Simulation summary

6H-ZnS, -3% biaxial strain in the (0001) plane / PBE+D3(BJ)+U / hole eff. mass (directional harmonic avg.) 0.465 m_0; vs experimental value: unstrained ZnS (phase not stated): hole mass 0.57 m_e (weighted average)
trigonal InScN2 [P3m1], on the lattice of YScN2 / vdW-DF2 / hole eff. mass (directional harmonic avg.) 0.463 m_0
InY2AlN4 [P3m1], -0.5% biaxial strain in the (0001) plane / GGA-PBEsol / hole eff. mass (directional harmonic avg.) 0.437 m_0 / energy difference ΔE with respect to the unstrained lattice 0.411 meV atom⁻¹ / direction-averaged in-plane stress σip (positive for tension) -0.784 GPa
orthorhombic PbTiO3 [Amm2], on the lattice of PbZrO3 / GGA-PBE / hole eff. mass (directional harmonic avg.) 0.716 m_0
antifluorite Na2Se [Fm-3m], +2% biaxial strain in the (110) plane, other dimensions held / PBEsol+SOC / hole eff. mass (directional harmonic avg.) 0.731 m_0
8H-SiC [P6_3mc], +0.8% biaxial strain in the (10-10) plane / GGA-PBEsol / hole eff. mass (directional harmonic avg.) 0.655 m_0 / energy difference ΔE with respect to the unstrained lattice 2.103 meV atom⁻¹ / direction-averaged in-plane stress σip (positive for tension) 4.276 GPa; vs experimental value: unstrained SiC (4H, P63mc): hole mass 1 m_e (300 K)
YSnSbS4, sheet / r²SCAN / hole eff. mass (directional harmonic avg.) 0.367 m_0
orthorhombic ZrGe3O8 [C222], +1% biaxial strain in the (001) plane / GGA-PBE / hole eff. mass (directional harmonic avg.) 3.068 m_0 / energy difference ΔE with respect to the unstrained lattice 1.425 meV atom⁻¹ / direction-averaged in-plane stress σip (positive for tension) 2.163 GPa
tetragonal Cd4MgSe5 [I-4m2] / GGA-PBEsol / hole eff. mass (directional harmonic avg.) 0.221 m_0 / G_VRH 15.23 GPa / Young's modulus E in the Hill approximation 41.57 GPa / elastic constant C11 77.00 GPa / elastic constant C12 32.29 GPa
rhombohedral In3Ga2P4As [R3m], +0.75% uniaxial strain along [0001] / GGA-PBE (remark: doubtful: the gap is so narrow that the bands may be inverted) / hole eff. mass (directional harmonic avg.) 0.072 m_0
monoclinic SiGe3O8 [C2], +2% uniaxial strain along [100] / r²SCAN / hole eff. mass (directional harmonic avg.) 2.767 m_0 / energy difference ΔE with respect to the unstrained lattice 0.717 meV atom⁻¹ / stress along the uniaxial loading direction (positive for tension) 0.808 GPa
LiNbS3 [C2/m] / GGA-PBE / hole eff. mass (directional harmonic avg.) 0.365 m_0
InGaTe2, sheet / PW91 / hole eff. mass (directional harmonic avg.) 2.468 m_0
orthorhombic CsNbWO6 [Imma], +4.5% biaxial strain in the (100) plane / r²SCAN / hole eff. mass (directional harmonic avg.) 1.739 m_0 / energy difference ΔE with respect to the unstrained lattice 52.66 meV atom⁻¹ / direction-averaged in-plane stress σip (positive for tension) 11.46 GPa
willemite-II Si3N4, -1.5% uniaxial strain along [111] / GFN1-xTB (tight binding) (remark: doubtful) / hole eff. mass (directional harmonic avg.) 2.280 m_0
rhombohedral RbLiTaNbO6 [R3], on the lattice of KLiTaNbO6 / GGA-PBEsol (remark: doubtful) / hole eff. mass (directional harmonic avg.) 1.849 m_0
monoclinic CdZn3O4 [Cm], at 12 GPa / r²SCAN / hole eff. mass (directional harmonic avg.) 0.460 m_0
tetragonal ScLuAl2O6 [I-42m] / LDA / hole eff. mass (directional harmonic avg.) 1.110 m_0
orthorhombic Pb2SnTiO6 [Imm2] / PBEsol+U / hole eff. mass (directional harmonic avg.) 0.634 m_0
orthorhombic In3PAs2 [Imm2] / r²SCAN / hole eff. mass (directional harmonic avg.) 0.077 m_0
ZrGeSi2O8 [Pm] / GGA-PBE / hole eff. mass (directional harmonic avg.) 1.750 m_0
SnGe2SiO8 [P3], at 5 GPa / GGA-PBEsol / hole eff. mass (directional harmonic avg.) 2.002 m_0
MnMgOS [Cm] / GGA-PBE (remark: doubtful) / hole eff. mass (directional harmonic avg.) 1.421 m_0
tetragonal BiTaO4 [I4_1/a] / GGA-PBE / hole eff. mass (directional harmonic avg.) 1.425 m_0